Calculated properties

PdCa3Si3 [C2/m]
functional: r2SCAN
unscreened free-carrier plasma energy ħω_p: 2.73 eV
minimum unscreened plasma energy over polarizations: 1.85 eV
lowest volume plasmon energy E_p: 13.97 eV
percentage of solar radiation absorbed by an opaque slab: 56 %
T_lum (film thickness 10 nm): 33 %
hyperbolic window width: 0.00 eV

LaBi2Cu2O4Se2 [I4/mmm]
functional: r2SCAN+rVV10
unscreened free-carrier plasma energy ħω_p: 1.82 eV
minimum unscreened plasma energy over polarizations: 0.23 eV
lowest volume plasmon energy E_p: 1.06 eV
transparency window width above the plasmon energy: 0.79 eV
percentage of solar radiation absorbed by an opaque slab: 72 %
T_lum (film thickness 10 nm): 66 %

Pt5YSi2 [Immm]
functional: r2SCAN
unscreened free-carrier plasma energy ħω_p: 3.62 eV
minimum unscreened plasma energy over polarizations: 3.17 eV
lowest volume plasmon energy E_p: 17.67 eV
percentage of solar radiation absorbed by an opaque slab: 44 %
T_lum (film thickness 10 nm): 24 %
hyperbolic window width: 0.00 eV

Nb3C2 [Fddd]
functional: r2SCAN
unscreened free-carrier plasma energy ħω_p: 2.82 eV
minimum unscreened plasma energy over polarizations: 2.31 eV
lowest volume plasmon energy E_p: 22.64 eV
percentage of solar radiation absorbed by an opaque slab: 45 %
T_lum (film thickness 10 nm): 21 %
hyperbolic window width: 0.00 eV